1. near-interfacial V_O defect with one S atom added, a-Al2O3 on a-In3GaZn2O8, in the amorphous In3GaZn2O8, 0.4 Å away from interface 1: HISS (remark: one site in one model; one charge is only metastable; the glass itself may hold the carrier; the passivant doesn't stay bonded at the defect; includes a wider rearrangement of the stack; an unsure charge correction; the same calculation in HSE06 missed its lab check) Fermi level above the amorphous In3GaZn2O8 VBM at which charge states +4 and +3 have equal formation energy 3.79 eV
2. near-interfacial O_i defect in an a-HfO2/a-In3GaZn2O8 stack, 0.9 Å into the amorphous HfO2 from interface 1, bonded to 2 Hf + 1 O at charge +1, bonded to 1 Hf + 1 In + 1 Zn at charge -2: HSE06 hybrid DFT (remark: one site in one model; this method missed its lab check) Fermi level above the amorphous In3GaZn2O8 VBM at which charge states +1 and 0 have equal formation energy 1.11 eV, separation between the amorphous In3GaZn2O8 conduction-band edge and the +1/0 trap level, EC − Et 1.16 eV, Fermi level above the amorphous HfO2 VBM at which charge states +1 and 0 have equal formation energy 1.53 eV, separation between the amorphous HfO2 conduction-band edge and the +1/0 trap level, EC − Et 4.02 eV, Fermi level above the amorphous In3GaZn2O8 VBM at which charge states 0 and -2 have equal formation energy 1.60 eV, separation between the amorphous In3GaZn2O8 conduction-band edge and the 0/-2 trap level, EC − Et 0.67 eV